DFT results

| Formula | Symmetry | System | Theory | Result |
|---|---|---|---|---|
| ordered W$_{0.75}$Mo$_{0.25}$ | P2/m, #10 | +1.5% shear strain between [001] and [010] | PET-OMat-S (machine-learned potential) | E$_{strain}$ 1.477 meV/atom; stress in shear 1.968 GPa |
| PdNiGeSi | Pmn2$_{1}$, #31 | -1% biaxial strain in the (100) plane | PET-OMat-S (machine-learned potential) | E$_{strain}$ 0.920 meV/atom; mean biaxial stress (tension positive) -0.998 GPa |
| InGa2N3 | R3 | +2.4% biaxial strain in the (0001) plane, other dimensions held | GFN1-xTB (tight binding) | E$_{strain}$ 10.21 meV/atom; mean biaxial stress (tension positive) 4.538 GPa |
| tantalum pentoxide | Cmmm, #65 | +1.6% biaxial strain in the (001) plane, other dimensions held | DFT-PBEsol | E$_{strain}$ 12.47 meV/atom; mean biaxial stress (tension positive) 8.699 GPa |